Computed values

The neutral N self-interstitial (Nᵢ) in δ′-NbN (36 atoms per supercell) was studied in r2SCAN+D3(BJ)-ATM, where its average DOS within approximately ±0.4 eV of the Fermi level equals 0.222 states/eV per atom.
Within PBE, a Ga-on-Zn substitution (Ga_Zn) in CsCl-type MnZn (1 out of 16) is found to have an average DOS within approximately ±0.4 eV of the Fermi level of 0.652 states/eV per atom, a net magnetic moment of the simulation cell (spin only) of 0.000 μB and a largest single-site spin moment (m_max) of 3.268 μB.
A neutral interstitial O atom (Oᵢ) in B1 ZrN (32 atoms per supercell) was studied in PBEsol, where its average DOS within approximately ±0.4 eV of the Fermi level equals 0.320 states/eV per atom.
A neutral vacancy on the O sublattice (v_O) (site 2 of 3) in orthorhombic Ti₃VO₈ (Cmmm, No. 65) (24 atoms per supercell) was studied in PBEsol (remark: doubtful), where its average DOS within approximately ±0.4 eV of the Fermi level equals 0.410 states/eV per atom.
Within PBEsol, a Sb-on-Ge substitution (Sb_Ge) in rhombohedral CaSiGe (R3m, No. 160) (Sb doping level: 12.5%) is found to have an average DOS within approximately ±0.4 eV of the Fermi level of 0.310 states/eV per atom.
Within rev-vdW-DF2, an Au-on-Pt substitution (Au_Pt) in A15 Mo₃Pt (Pm3̄n, No. 223) (Au doping level: 25%) is found to have an average DOS within approximately ±0.4 eV of the Fermi level of 0.880 states/eV per atom.
Within LAK, orthorhombic ordered W₀.₅Mo₀.₅C (Pmm2, No. 25) is found to have an average DOS within approximately ±0.4 eV of the Fermi level of 0.156 states/eV per atom.
Within LDA, a Fe-on-Ga substitution (Fe_Ga) (next to 1 As and 3 Sb) in trigonal InGa₂SbAs₂ (P3m1, No. 156) (1 out of 8) is found to have an average DOS within approximately ±0.4 eV of the Fermi level of 0.260 states/eV per atom, a spin polarization near E_F of -18.57 % and a largest single-site spin moment (m_max) of 1.683 μB.
Cl substituting for S (next to 3 Mo) in TaMoS2Se2 (P3m1) (under -1.5% of biaxial strain in the (0001) plane, 1 in 8) was studied in rev-vdW-DF2, where its average DOS within approximately ±0.4 eV of the Fermi level equals 0.426 states/eV per atom.
Nb4CP3 (P3m1) was studied in LDA, where its average DOS within approximately ±0.4 eV of the Fermi level equals 0.451 states/eV per atom.
Within PBEsol, hexagonal LaCo₄Zn (P6̄m2, No. 187) (remark: doubtful) is found to have an average DOS within approximately ±0.4 eV of the Fermi level of 1.132 states/eV per atom.
A neutral vacancy on the N sublattice (V_N) in tetragonal CaN₂ (I4/mmm, No. 139) (24 atoms per supercell) was studied in PBE+D4, where its average DOS within approximately ±0.4 eV of the Fermi level equals 0.470 states/eV per atom.
monoclinic ordered Ga₀.₅Al₀.₅ (Pm, No. 6) was studied in r²SCAN, where its average DOS within approximately ±0.4 eV of the Fermi level equals 0.337 states/eV per atom.
Within PBEsol, a Nb-on-Ti substitution (Nb_Ti) in orthorhombic ordered TiSi₀.₅Ge₀.₅ (Cmmm, No. 65) (Nb doping level: 12.5%) is found to have an average DOS within approximately ±0.4 eV of the Fermi level of 0.611 states/eV per atom.
Within PBE, a Cl-on-Se substitution (Cl_Se) in tetragonal Zr₂As₃Se (P4mm, No. 99) (1 out of 4) is found to have an average DOS within approximately ±0.4 eV of the Fermi level of 0.281 states/eV per atom.
Within r2SCAN+rVV10, Fe2P (P-62m) (remark: doubtful) is found to have an average DOS within approximately ±0.4 eV of the Fermi level of 0.573 states/eV per atom and a spin polarization near E_F of -62.06 %.